DFT results

| formula | symmetry | case | method | remark | result | observed |
|---|---|---|---|---|---|---|
| HfTi3C2N2 | P4/mmm | - | BLYP | - | DOS within ~0.4 eV of E_F 0.332 states/eV per atom | - |
| Hf4TaSSe9 | P1, No. 1 | neutral tantalum-on-hafnium antisite (site 3 of 4), periodic cell with 30 atoms | r²SCAN | - | DOS within ~0.4 eV of E_F 0.219 states/eV per atom | - |
| inverse Heusler Mn2CoGe | - | - | TM | doubtful | DOS within ~0.4 eV of E_F 0.646 states/eV per atom; spin polarisation in the vicinity of the Fermi level 83.94 %; largest local spin magnetic moment μ_spin 2.754 Bohr magnetons | - |
| α-germanium | - | - | LDA | - | DOS within ~0.4 eV of E_F 0.046 states/eV per atom; G_VRH 48.70 GPa; polycrystalline Young's modulus (Hill) 119.0 GPa; stiffness matrix element C11 119.2 GPa; stiffness matrix element C12 47.34 GPa; stiffness matrix element C44 59.69 GPa | shear modulus 54.8 GPa, Young's modulus 130 GPa, C11 124 GPa (diamond, 298 K, ultrasound), C12 48 GPa (cubic, single crystal, 298 K), C44 68 GPa (single crystal, 298 K, adiabatic) |
| Hf4InSn | P4/mcc, No. 124 | niobium substituting for hafnium, site fraction 1/16 | r²SCAN | - | DOS within ~0.4 eV of E_F 0.597 states/eV per atom | - |
| Ti2PBi | P6_3/mmc, No. 194 | - | MS0 | - | DOS within ~0.4 eV of E_F 0.473 states/eV per atom | - |
| AuCu4Sn | F-43m, No. 216 | gallium substituting for tin, site fraction 1/4 | r²SCAN-L | - | DOS within ~0.4 eV of E_F 0.370 states/eV per atom | - |
| Rh7Co2 | P-31m, No. 162 | neutral rhodium-site vacancy (next to 2 Co and 10 Rh), periodic cell with 27 atoms | HSEsol | not the ground state; doubtful: the run may have ended in a false, metastable or unconverged electronic or spin state | DOS within ~0.4 eV of E_F 0.730 states/eV per atom; spin polarisation in the vicinity of the Fermi level -17.92 %; net spin magnetisation per cell 29.88 Bohr magnetons | - |
| Sr2Pt3Sn | R-3m, No. 166 | neutral platinum interstitial, periodic cell with 24 atoms | MS0 | - | DOS within ~0.4 eV of E_F 0.426 states/eV per atom | - |
| orthorhombic YVO3 | - | hydrogen substituting for oxygen (4-fold site), site fraction 1/24 | PBEsol | - | DOS within ~0.4 eV of E_F 0.454 states/eV per atom; spin polarisation in the vicinity of the Fermi level 94.37 %; net spin magnetisation per cell 17 Bohr magnetons; largest local spin magnetic moment μ_spin 1.644 Bohr magnetons | - |
| TaNbMoAl9 | Fmm2 | Sn substituting for Al (next to 8 Al, 2 Mo and 2 Nb), 1 in 27 | r²SCAN | - | DOS within ~0.4 eV of E_F 0.345 states/eV per atom | - |
| Sr2Pd2Zn3 | C2/m | neutral Zn vacancy (4-fold site), 28-atom cell | PBEsol | - | DOS within ~0.4 eV of E_F 0.449 states/eV per atom | - |